Rh2Ti4S9 (P-3c1) by r²SCAN -> states at the Fermi level per eV per atom of its element (Rh 4d) 0.56, states at the Fermi level per eV per atom of its element (Ti 3d) 1.02, states at the Fermi level per eV per atom of its element (S 3p) 0.13